Within r2SCAN+rVV10, the thallium strontium protactinium selenide Tl3Sr2PaSe6 (C2/m, #12) is found to have an energy offset between the first and second valence bands of 0.60 eV.
the lanthanum magnesium tantalum nitride LaMg2TaN4 (Pmn2_1, #31) was studied in r2SCAN meta-GGA, where its energy offset between the first and second valence bands equals 0.04 eV.
Within r2SCAN+rVV10, C6H12N2O5S (P-1, #2) is found to have an energy offset between the first and second valence bands of 0.00 eV.
Within r2SCAN+rVV10, C12H8B2I2 (C2/m, #12) is found to have an energy offset between the first and second valence bands of 0.05 eV.
Within r2SCAN meta-GGA, double perovskite Sr2CaUO6 is found to have an energy offset between the first and second valence bands of 0.00 eV.
Zr3O3N2 (Cm, #8) was studied in r2SCAN meta-GGA, where its energy offset between the first and second valence bands equals 0.21 eV.
the rubidium lanthanum beryllium selenide RbLaBeSe3 (Cmcm, #63) was studied in r2SCAN+rVV10, where its energy offset between the first and second valence bands equals 0.00 eV.
Within r2SCAN+rVV10, C2H6O2 (P2_12_12_1, #19) is found to have an energy offset between the first and second valence bands of 0.00 eV.
BaSrOTe (P4/nmm, #129) was studied in r2SCAN+rVV10, where its energy offset between the first and second valence bands equals 0.05 eV.
Within r2SCAN+rVV10, Pb3O2Br2 (Pnma, #62) is found to have an energy offset between the first and second valence bands of 0.00 eV.
Within r2SCAN+rVV10, CsRb(SH)2 (Pm) is found to have an energy offset between the first and second valence bands of 0.02 eV.
Nd5O4(TeO3)2Cl3 (C2/m, #12) was studied in r2SCAN meta-GGA, where its energy offset between the first and second valence bands equals 0.00 eV.